Computed values

* H segregant at the N-terminated Ir(111)/WC-type TaN(0001) coincidence interface, one solute atom per 1.02 nm², matched at 16:13 surface cells, rotated by 13.9°, TaN strained by 2.7% and 2.7%: r2SCAN (remark: this method missed its lab check; an idealized interface, with no sites tried inside the TaN; the fracture surfaces are metastable) Rice-Wang change in work of separation per solute atom, solute on the TaN fracture surface (negative if embrittling) -0.86 eV, solute effect on work of separation, ΔW_sep per unit area, solute on the TaN cleavage surface -0.13 J m⁻²